table salt (NaCl), +2.25% biaxial strain in the (110) plane
functional: PET-OMAD-S (machine-learned potential)
strain energy per atom: 3.316 meV per atom
mean in-plane stress σ_∥ (positive = tensile): 1.040 GPa

Ni5Si [P-62m], +0.75% uniaxial strain along [11-20]
functional: PET-MAD-S 1.6 (machine-learned potential)
strain energy per atom: 0.400 meV per atom
uniaxial stress (+ tensile, − compressive): 1.642 GPa

InAl3PAs3 [Pmm2], -1.6% uniaxial strain along [001]
functional: MACE-MPA-0+D3(BJ) (machine-learned potential)
strain energy per atom: 0.942 meV per atom
uniaxial stress (+ tensile, − compressive): -0.787 GPa

rock-salt indium(III) phosphide [Fm-3m], -1.5% biaxial strain in the (001) plane, other dimensions held
functional: GFN1-xTB (tight binding)
strain energy per atom: 8.078 meV per atom
mean in-plane stress σ_∥ (positive = tensile): -4.647 GPa

In6PAs5 [C222], +3% biaxial strain in the (100) plane, other dimensions held
functional: PBEsol
strain energy per atom: 17.09 meV per atom
mean in-plane stress σ_∥ (positive = tensile): 3.360 GPa

Ag2CuIn2 [C2/m], +1.5% biaxial strain in the (010) plane
functional: PET-MAD-S 1.6 (machine-learned potential)
strain energy per atom: 2.075 meV per atom
mean in-plane stress σ_∥ (positive = tensile): 1.177 GPa

Ru4CoIr7 [C2], -3.6% uniaxial strain along [010], other dimensions held
functional: CHGNet 0.3.0 (machine-learned potential)
strain energy per atom: 29.64 meV per atom
uniaxial stress (+ tensile, − compressive): -19.92 GPa

willemite-type zinc germanate, -3% uniaxial strain along [0001]
functional: PET-OMAD-S+D3(BJ) (machine-learned potential)
strain energy per atom: 5.819 meV per atom
uniaxial stress (+ tensile, − compressive): -4.697 GPa